Compound & Space group & Case & Theory & Remark & Result \\
\hline
diamond-cubic germanium & No. 227 & point defect Znᵢ, at the measured lattice, charge +2, atom: Zn with 10 Ge at 2.56 to 2.88 Å, part of the defect & r2SCAN meta-GGA & - & QTAIM atomic charge of Zn in the ground state 0.58 e \\
AlMe2Cl adsorbed on amorphous Si3N4 with 4.3 NH2 and 4.3 NH per nm² & - & coverage 0.86 per nm², intact & rev-vdW-DF2//r²SCAN+rVV10 & not checked against measurements; one small patch, and a learned potential made the glass; counts from the monomer, though the vapour can be largely dimers; the surface is metastable, as it has a lower form & Ead (negative values indicate attraction to the surface) -1.81 eV \\
O vacancy at the 180° domain wall on (100) in polar orthorhombic (Pca2₁) HfO₂ & - & with the tetragonal pattern reversed and the polar layers in register, charge 0, defect at (0.25, 0.75, 0.25) of the non-polar parent's cell, 3-fold O site, one defect per 51 Å² of wall & r²SCAN on r²SCAN+rVV10 geometries & not checked against measurements & magnitude of the defect energy difference between the two domains 0.000 eV \\
MoO₃ etching by aqueous HF₂⁻ plus NH₄⁺ (cluster MoO₂(OH)-OMoO₂OH, Mo-O bond broken) & - & 3 further explicit waters, etchant at 1 mol/L, its parts already together, a path on which the metal first binds the new group & ωB97M-V/C-PCM//B3LYP-D4 & this method missed its lab check; includes the metal's uptake of water; the metal may hold too few waters; forms with a further bridge, which can be much lower, were left out & relative Gibbs energy of the pre-reactive complex (25 °C, separated reactants as zero) 1.3 kJ/mol; free energy of TS1 (Mo–F formation with H transfer) relative to the isolated reactants at 25 °C -2.9 kJ/mol; Gibbs free energy of the intermediate (bond intact, new non-water ligand on the metal) relative to the separated reactants at 25 °C -15.4 kJ/mol; relative free energy of the product complex (PC) at 25 °C, with the sum of the isolated reactants set to zero 2.2 kJ/mol \\
a-SiO₂ & - & reaction Si-O + HF → Si-F + H-O of one molecule with one Si-O bond, at one 1.65 Å bond picked for a low product, with the attacked Si bonded to 4 O, and the leaving O to 2 Si at an angle of 157° to the bond & r²SCAN+rVV10 & this method missed its lab check on reaction energies; a learned potential made the glass & free energy change of the reaction at 25 °C with every gaseous species at 1 bar -0.68 eV; free energy change of the reaction at 400 °C with every gaseous species at 1 bar -0.12 eV; free energy change of the reaction at 900 °C with every gaseous species at 1 bar 0.60 eV \\
midpoint configuration between AbC AcB and AbC BaC in antiparallel-stacked bilayer PtSe₂ & - & at +2% biaxial strain, sites lettered from the bottom, anions in capitals & optB86b-vdW & not checked against measurements; sensitive to the choice of valence shells & relative stacking energy (AbC AcB set to zero) 33.12 meV per unit cell; interlayer spacing d (between the facing atomic planes) 2.888 angstrom \\
Re₃N & No. 187 & - & TASK & not checked against measurements & resistivity–mean free path product for transport along a, constant-λ approximation 10.4 ×10⁻¹⁶ Ω m²; c-axis ρ₀λ figure of merit in the constant-mean-free-path approximation 6.25 ×10⁻¹⁶ Ω m²; product of bulk resistivity and electron mean free path, averaged over current directions, with constant mean free path 8.53 ×10⁻¹⁶ Ω m² \\
perovskite CdSnO3 & - & stress-free, space group Pnma, pseudocubic axes a ≤ b ≤ c & DFT-LDA & the same calculation in PBEsol on the r2SCAN+rVV10 structure missed its lab check & high-frequency dielectric constant along a 5.13; high-frequency relative permittivity ε∞ in the b direction 5.13; ε^∞_cc 5.09 \\
(100) 180° domain wall in orthorhombic Pca21 Hf₀.₇₅Zr₀.₂₅O₂ & - & with the tetragonal pattern kept and the polar layers in register, cations ordered with one Zr in each 12-atom cell & LDA on r²SCAN+rVV10 geometries & not checked against measurements; the cell's two walls differ & domain wall energy 253.9 mJ/m²; DW motion barrier for a uniform one-step displacement of the whole wall, O confined to its cation tetrahedron 108.0 mJ/m² \\
wurtzite beryllia & - & nearest-neighbor B(Be)–Hᵢ pair, charge -2, C1 symmetry, local vibrational mode: the 2nd highest of 3, a bend or wag of H across its bond to B & r2SCAN meta-GGA & - & ν_harm 1316 cm⁻¹; harmonic vibrational frequency with ¹⁸O substituted for ¹⁶O at an O site 1.57 Å from the defect B atom 1314 cm⁻¹ \\
the reaction CHC(C)O* → CC(C)O* + H* on Mo(321) & - & - & harmonic transition-state theory on r²SCAN+rVV10//rev-vdW-DF2 & the same calculation in rev-vdW-DF2 missed its lab check on barriers & log10 k_fwd (s⁻¹) at 200 °C 4.4; log10 k_fwd (s⁻¹) at 300 °C 6.0; log10 k_fwd (s⁻¹) at 400 °C 7.1; log10(k_rev/s⁻¹) at 300 °C, per site at unit coverages 4.2 \\
the reaction Al(N(CH3)2)2* + TaF5* → Al(N(CH3)2)2F* + TaF4* on Al-terminated Al3Ta(110) & - & - & r²SCAN+rVV10//rev-vdW-DF2 & this method puts whole depositions too far uphill & energy change of the surface reaction, each species adsorbed on its own -0.91 eV \\
gaseous InMe2(GeH3) & - & name: (germyl)dimethylindium & binary-encounter-Bethe (BEB) theory on Hartree-Fock orbitals with an ωB97M-V threshold & not checked against measurements & maximum total EI cross section 14.9 Å²; electron energy at the peak of the ionisation cross section 67 eV \\
indium gallium oxide (amorphous, 2 In per 1 Ga) & - & Ga atom (bonded to 4 O at 1.81 to 1.88 Å) (the lower in coupling of 2 such), defect-free, quenched sample 1 & HSE06 on r²SCAN geometries & such values missed their lab check; a learned potential made the glass & gallium-71 quadrupolar coupling C_Q 17.4 MHz \\
bare Ru(0001) & - & reaction BuPO3H2 → C4H10O3P* + H* (by C-H scission; BuPO3H2 = butylphosphonic acid), 1.01 nm² cell, gas at 10 Pa & transition-state theory on optB88-vdW//r²SCAN+rVV10 & r2SCAN+rVV10 missed its lab check on sticking probabilities; assumes that the H is carried off; crowded by its periodic images; with estimated vibrations & base-10 logarithm of the per-site net rate in s⁻¹ at 150 °C, assuming no competing reactions 4.0; base-10 logarithm of the per-site net rate in s⁻¹ at 250 °C, assuming no competing reactions 4.3; base-10 logarithm of the per-site net rate in s⁻¹ at 350 °C, assuming no competing reactions 4.2; base-10 logarithm of the per-site net rate in s⁻¹ at 450 °C, assuming no competing reactions 3.7 \\
bare tungsten(110) & - & methoxo(methyl)bis(methylcyclopentadienyl)hafnium adsorbed on a full inhibitor layer of trimethoxy(propyl)silane (bound by Si(nPr)(OMe)3 → SiC5H13O2* + CH2O* + ½ H2; 2.0 per nm²), less one molecule per cell,, 1.48 nm² cell & transition-state theory on rev-vdW-DF2//r²SCAN+rVV10 & not checked against measurements; the reference layer relaxed to a lower form; with estimated vibrations & kB T² d ln k_des/dT for molecular desorption at 250 °C 1.70 eV; decadic logarithm of the molecular desorption rate constant in s⁻¹ at 150 °C 1.8; decadic logarithm of the molecular desorption rate constant in s⁻¹ at 250 °C 5.7; decadic logarithm of the molecular desorption rate constant in s⁻¹ at 350 °C 8.4 \\
HfSiO4 & I41/amd & In migration by the interstitial mechanism, path: the lowest for long-range travel along one line, charge +3 & r2SCAN meta-GGA & a rival form or path lies close; not checked against measurements & activation energy for migration under hydrostatic strain, volume change -1.5% 0.274 eV; activation energy for migration under hydrostatic strain, volume change +1.5% 0.288 eV; Em at -2% biaxial (001) in-plane strain 0.736 eV; diffusion barrier under uniaxial [100] loading, strain -1% 0.394 eV; diffusion barrier under uniaxial [100] loading, strain +1% 0.158 eV \\
AgCl(100) facet & - & reaction Ag* + Cl* + NH3(g) → Ag vacancy + AgCl(NH3)(g) at a top Ag atom (originally bonded to 4 Cl), 1.81 nm² cell & rev-vdW-DF2//r²SCAN+rVV10 & not checked against measurements; the whole slab distorted, so it may not be the real surface & net reaction energy per atom removed 0.99 eV \\
silicon-doped InAs (F-43m) with a dopant concentration of 5.6×10²⁰ atoms/cm³ (3.12% of the arsenic replaced) & - & periodic array of neutral dopants, at the undoped r2SCAN+rVV10 lattice, no spin-orbit coupling & r2SCAN meta-GGA & not checked against measurements & rms hole–impurity matrix element times supercell volume at momentum transfer 0.52 Å⁻¹, 0.24 eV from the band edge 69 eV Å³ \\
amorphous phase of InGaZnO₄ (3 K/ps quench) & - & Ga atom (bonded to 5 O; 3.53 Å from the defect) at an O vacancy holding one H (charge -1; as H on metal; the missing O was bonded to 3 In; nearest metals In at 1.6 Å, In at 2.1 Å, In at 2.2 Å, Ga at 2.9 Å and Ga at 3.5 Å) & LAK on r²SCAN geometries & such values missed their lab check; a learned potential made the glass; metals trap two of the electrons, and in HSE06 such forms are almost never as stable as charge +1 & gallium-71 quadrupolar coupling C_Q -11.9 MHz \\
bare TiN(100) versus amorphous Si3N4 with 4.3 NH2 and 4.3 NH per nm² & - & initial uptake of tricarbonyl(trimethylenemethane)ruthenium after the inhibitor hexanethiol (100 Pa; a layer with a one-molecule gap in each cell wherever it stays), precursor at 10 Pa & transition-state theory on rev-vdW-DF2//r²SCAN+rVV10 (no better than guessing on published processes) & this method missed its lab check on sticking probabilities; first steps on ideal surfaces, not a film's selectivity; one patch of a glass that a learned potential made; the limits are for a further step that takes 1 s or no time; the slab has a lower form; this approach missed its lab check on selectivity; uptake on Si3N4 is rough; uptake on TiN(100) is rough & lower-bound log₁₀ uptake-rate ratio, TiN(100)/Si₃N₄, at 150 °C -29.9; lower-bound log₁₀ uptake-rate ratio, TiN(100)/Si₃N₄, at 250 °C -24.6; lower-bound log₁₀ uptake-rate ratio, TiN(100)/Si₃N₄, at 350 °C -20.9; upper bound of the log10 uptake-rate ratio of TiN(100) to Si₃N₄ at 150 °C -17.0; upper bound of the log10 uptake-rate ratio of TiN(100) to Si₃N₄ at 250 °C -12.8; upper bound of the log10 uptake-rate ratio of TiN(100) to Si₃N₄ at 350 °C -11.1 \\
gallium zinc oxide (amorphous, 5 Ga per 1 Zn) & - & Zn atom (with a share of the trapped electrons; neighbours O at 2.03, 2.03 and 2.04 Å; nearest metal Ga at 2.40 Å; 2.83 Å from the defect) at interstitial H (charge -1; as a hydroxyl; nearest metals Ga at 2.4 Å, Ga at 2.6 Å, Ga at 2.6 Å, Ga at 2.8 Å and Zn at 2.8 Å) & LAK ΔSCF on r²SCAN geometries & not checked against measurements; a learned potential made the glass; it may ionize in a larger cell; metals trap two of the electrons, and in HSE06 such forms are almost never as stable as charge +1; includes a lasting rearrangement of the glass; without the cell's charged background, about 0.2 eV higher per unit of positive charge & Zn 2p BE shift vs. mean Zn BE of the defect-free film -0.32 eV \\
Ir(111) with a quarter monolayer of O adsorbed at fcc hollows in a (2×2) pattern & - & N atom (bonded to 2 C, and to Ir of the surface) of intact adsorbed pyridine, coverage 0.98 per nm² & r²SCAN ΔSCF on r²SCAN+rVV10 geometries & its lab check passed, but had no case like this; at best metastable, as a reacted form is lower & Fermi-referenced N 1s XPS binding energy calibrated to a single measured peak 399.40 eV \\
GaAs(110) slab with each top Ga terminated by a single OH and each top As by a single H & - & Hf atom (in C6H18HfN3; bonded to 3 N, and to O of the surface) of the adsorbed product of the step O-H* + Hf(NMe2)4 → O-Hf(NMe2)3* + HNMe2, coverage 0.74 per nm² & r²SCAN ΔSCF on r²SCAN+rVV10 geometries & not checked against measurements; the surface is metastable, as it has a lower form; the product may have lower forms; less sure for a transition metal in a compound & Hf 4f7/2 core-level binding energy shift relative to hafnium bonded to 4 nitrogen atoms in gas-phase tetrakis(dimethylamido)hafnium -0.32 eV; initial-state part of the Hf 4f7/2 shift (relative to Hf bonded to 4 N in gaseous Hf(NMe2)4) 0.64 eV; final-state (screening) part of the Hf 4f7/2 shift (relative to Hf bonded to 4 N in gaseous Hf(NMe2)4) -0.96 eV \\